Relaxed structures from a DFT study of Si3Ge (P-4m2) with S on 2.08% of the Si sites (7.5×10²⁰ cm⁻³); ordered alloy, periodic array of neutral dopants, site beside 2 Si and 2 Ge, at the undoped r2SCAN lattice

They can include metastable forms, forms that only their symmetry keeps from distorting, and reference structures, such as a clean host or a free molecule. Many lattices were held, and may come from another functional.

A doped cell (16 Ge, 1 S and 47 Si atoms), relaxed in r2SCAN on the undoped crystal's lattice:
64
Lattice="0 0 -10.9852 7.7711 7.7711 5.4926 7.7711 -7.7711 -5.4926" pbc="T T T"
Si 5.819 -3.881 -12.391
Si 9.714 -3.793 -12.345
Ge 7.758 -3.896 -10.989
Ge 3.875 -0.013 -10.982
Si 7.771 -5.828 -9.577
Si 3.89 -1.952 -9.58
Si 7.776 -1.946 -9.587
Si 11.652 -1.946 -9.587
Si 7.772 1.943 -9.586
Si 11.656 1.943 -9.586
Si 5.829 -5.828 -8.235
Si 5.833 -1.947 -8.239
Si 9.714 -1.944 -8.242
S 1.943 1.943 -8.239
Si 5.844 1.943 -8.223
Si 9.714 1.943 -8.242
Si 13.583 1.943 -8.223
Si 5.832 -3.89 -6.891
Si 9.714 -3.885 -6.901
Si 1.943 -0.093 -6.852
Si 5.837 -0.004 -6.898
Si 9.714 0.001 -6.901
Si 13.59 -0.004 -6.898
Si 5.837 3.89 -6.898
Si 9.714 3.885 -6.901
Ge 3.887 -3.884 -5.493
Ge 7.782 -3.872 -5.489
Ge 11.646 -3.872 -5.489
Ge 3.899 0.011 -5.496
Ge 7.776 0.005 -5.493
Ge 11.652 0.005 -5.493
Ge 15.529 0.011 -5.496
Ge 3.899 3.875 -5.496
Ge 7.776 3.881 -5.493
Ge 11.652 3.881 -5.493
Ge 7.782 7.758 -5.489
Si 7.678 -5.828 -4.133
Si 3.881 -1.939 -4.095
Si 7.767 -1.934 -4.087
Si 11.661 -1.934 -4.087
Si 3.886 1.943 -4.084
Si 7.772 1.943 -4.085
Si 11.656 1.943 -4.085
Si 7.767 5.819 -4.087
Si 9.714 -1.927 -2.762
Si 9.714 5.812 -2.762
Si 1.943 -1.942 -2.75
Si 5.824 -1.938 -2.746
Si 1.943 1.943 -2.746
Si 5.827 1.943 -2.743
Si 9.714 1.943 -2.743
Si 5.824 5.824 -2.746
Si 1.943 0 -1.408
Si 5.825 0.005 -1.398
Si 9.714 0.001 -1.399
Si 13.603 0.005 -1.398
Si 5.825 3.881 -1.398
Si 9.714 3.885 -1.399
Ge 7.77 -0.002 0
Ge 11.658 -0.002 0
Ge 7.77 3.887 0
Si 3.978 1.943 1.36
Si 7.776 5.832 1.398
Si 5.833 5.833 2.746

A doped cell (16 Ge, 1 S and 47 Si atoms), relaxed in r2SCAN on the undoped crystal's lattice:
64
Lattice="0 0 -10.9852 7.7711 7.7711 5.4926 7.7711 -7.7711 -5.4926" pbc="T T T"
S 7.771 -5.828 -15.003
Si 5.839 -3.874 -12.387
Si 9.703 -3.874 -12.387
Ge 3.888 -3.888 -10.988
Ge 7.771 -3.88 -10.977
Ge 7.771 0 -10.982
Si 7.771 -5.828 -9.584
Si 3.885 -1.941 -9.584
Si 7.771 -1.941 -9.574
Si 11.657 -1.941 -9.584
Si 3.871 1.943 -9.589
Si 7.771 1.943 -9.578
Si 11.672 1.943 -9.589
Si 5.831 -5.828 -8.248
Si 9.712 -5.828 -8.248
Si 1.948 -1.949 -8.236
Si 5.827 -1.941 -8.238
Si 9.715 -1.941 -8.238
Si 1.989 1.943 -8.184
Si 5.817 1.943 -8.238
Si 9.725 1.943 -8.238
Si 13.553 1.943 -8.184
Si 5.807 -3.892 -6.909
Si 9.735 -3.892 -6.909
Si 1.932 -0.011 -6.894
Si 5.824 -0.001 -6.897
Si 9.718 -0.001 -6.897
Si 13.61 -0.011 -6.894
Si 5.824 3.886 -6.897
Si 9.718 3.886 -6.897
Ge 7.771 -3.744 -5.58
Ge 7.771 7.629 -5.58
Ge 3.883 0.003 -5.496
Ge 7.771 0.006 -5.498
Ge 11.659 0.003 -5.496
Ge 3.883 3.883 -5.496
Ge 7.771 3.879 -5.498
Si 3.886 -1.944 -4.091
Si 7.771 -1.918 -4.067
Si 11.656 -1.944 -4.091
Si 3.885 1.943 -4.091
Si 7.771 1.943 -4.085
Si 11.658 1.943 -4.091
Si 7.771 5.803 -4.067
Si 1.944 -1.944 -2.746
Si 5.823 -1.937 -2.744
Si 9.719 -1.937 -2.744
Si 5.827 1.943 -2.746
Si 9.715 1.943 -2.746
Si 5.823 5.822 -2.744
Si 1.964 0.006 -1.417
Si 5.83 0.004 -1.401
Si 9.712 0.004 -1.401
Si 13.578 0.006 -1.417
Si 5.83 3.882 -1.401
Si 9.712 3.882 -1.401
Ge 3.889 0.001 0
Ge 11.654 0.001 0
Ge 3.889 3.885 0
Ge 7.771 3.886 0.004
Ge 11.654 3.885 0
Ge 7.771 7.766 0.009
Si 7.771 5.827 1.412
Si 5.827 5.827 2.747
